Simulation summary

[r²SCAN+rVV10] AuInI4 in I-4: formation energy = -0.4 eV/atom
[r2SCAN] BaLaCuSe3 in Pnma: formation energy = -1.9 eV/atom
[r2SCAN] Ag3BiTe3 in R-3: formation energy = -0.1 eV/atom
[r2SCAN] BaSrCaPd3O6 in Fmmm, non-spin-polarized: formation energy = -1.9 eV/atom